Computed values

stannite-type Cu2ZnGeSe4, -1% biaxial strain in the (100) plane; SevenNet-0+D3(BJ) (machine-learned potential); energy relative to the unstrained cell: 0.631 meV/atom; mean in-plane stress, positive in tension: -0.468 GPa
HfTiGe2O8 in No. 44, -0.75% biaxial strain in the (001) plane; r2SCAN; energy relative to the unstrained cell: 1.712 meV/atom; mean in-plane stress, positive in tension: -2.994 GPa
ZrVCu2Ga4 in No. 99, -3% uniaxial strain along [100]; PET-OMat-S (machine-learned potential); energy relative to the unstrained cell: 3.698 meV/atom; uniaxial stress, positive in tension: -2.442 GPa
CaAu4In2 in I4/mmm, -3% biaxial strain in the (100) plane, other dimensions held; PET-OMat-S (machine-learned potential); energy relative to the unstrained cell: 21.23 meV/atom; mean in-plane stress, positive in tension: -5.822 GPa
Co3Ni2 in P4/mmm, +1.5% biaxial strain in the (110) plane; MEAM (force field); energy relative to the unstrained cell: 4.219 meV/atom; mean in-plane stress, positive in tension: 4.017 GPa
CsSbTe2 in No. 160, +2.4% shear strain between [0001] and [11-20]; PBEsol; energy relative to the unstrained cell: 1.194 meV/atom; shear stress: 0.414 GPa
SrIr2Si2 in I4/mmm, +1.5% uniaxial strain along [100]; PET-OMAD-S (machine-learned potential); energy relative to the unstrained cell: 2.568 meV/atom; uniaxial stress, positive in tension: 3.076 GPa
ScAg2O4 in No. 88, +0.75% uniaxial strain along [001]; r2SCAN; energy relative to the unstrained cell: 0.383 meV/atom; uniaxial stress, positive in tension: 1.487 GPa
UNi2In in Fm-3m, +3.6% biaxial strain in the (001) plane, other dimensions held; SevenNet-l3i5 (machine-learned potential); energy relative to the unstrained cell: 34.52 meV/atom; mean in-plane stress, positive in tension: 8.297 GPa
BaCuSb in No. 194, +1.5% biaxial strain in the (10-10) plane, other dimensions held; PBEsol; energy relative to the unstrained cell: 4.218 meV/atom; mean in-plane stress, positive in tension: 1.618 GPa
SrNiMnGe2 in I-4m2, -0.5% biaxial strain in the (110) plane; MACE-MPA-0 (machine-learned potential); energy relative to the unstrained cell: 0.370 meV/atom; mean in-plane stress, positive in tension: -0.637 GPa
Cu3Au-type VPt3, +3% biaxial strain in the (001) plane, other dimensions held; CHGNet 0.3.0 (machine-learned potential); energy relative to the unstrained cell: 34.66 meV/atom; mean in-plane stress, positive in tension: 11.56 GPa
In5GaAs3Sb3 in No. 25, +0.75% biaxial strain in the (100) plane; PBEsol; energy relative to the unstrained cell: 1.006 meV/atom; mean in-plane stress, positive in tension: 0.723 GPa
Rh3Zn2Sb in No. 164, -2.4% uniaxial strain along [11-20]; PBEsol (remark: doubtful: a reported test of magnetic order or of stability may not show what is said of it); energy relative to the unstrained cell: -1.325 meV/atom
InAl3PAs3 in Pmm2, -1.6% uniaxial strain along [001]; PBEsol; energy relative to the unstrained cell: 1.185 meV/atom; uniaxial stress, positive in tension: -0.984 GPa
LaYO3 in R-3, +1.5% biaxial strain in the (11-20) plane, other dimensions held; PBEsol; energy relative to the unstrained cell: 5.762 meV/atom; mean in-plane stress, positive in tension: 3.818 GPa
ordered In0.8Ga0.2N in No. 82, +1.2% biaxial strain in the (001) plane; GFN1-xTB (tight binding); energy relative to the unstrained cell: 1.551 meV/atom; mean in-plane stress, positive in tension: 1.262 GPa
Sb8Se5STe6 in No. 8, +3% uniaxial strain along [100]; MACE-MPA-0+D3(BJ) (machine-learned potential); energy relative to the unstrained cell: 2.051 meV/atom; uniaxial stress, positive in tension: 0.755 GPa
MgC2 in No. 136, +1.5% biaxial strain in the (110) plane, other dimensions held; PBEsol; energy relative to the unstrained cell: 3.453 meV/atom; mean in-plane stress, positive in tension: 2.905 GPa
RhGa in No. 198, +2% biaxial strain in the (001) plane, other dimensions held; PET-MAD-S 1.6 (machine-learned potential); energy relative to the unstrained cell: 11.86 meV/atom; mean in-plane stress, positive in tension: 6.429 GPa
Sn2As2Se5 in No. 164, +4.5% shear strain between [1-100] and [0001]; MACE-MPA-0+D3(BJ) (machine-learned potential); energy relative to the unstrained cell: 2.417 meV/atom; shear stress: 0.376 GPa
ordered GeTe0.5Se0.5 in No. 123, +1% uniaxial strain along [110]; r²SCAN+rVV10; energy relative to the unstrained cell: 1.224 meV/atom; uniaxial stress, positive in tension: 1.725 GPa
Zr4ZnC2Bi in No. 187, -1% biaxial strain in the (10-10) plane; MACE-MPA-0 (machine-learned potential); energy relative to the unstrained cell: 2.079 meV/atom; mean in-plane stress, positive in tension: -1.877 GPa
Mg2Ge2P3As in No. 6, -3% uniaxial strain along [001], other dimensions held; PBEsol; energy relative to the unstrained cell: 6.096 meV/atom; uniaxial stress, positive in tension: -2.858 GPa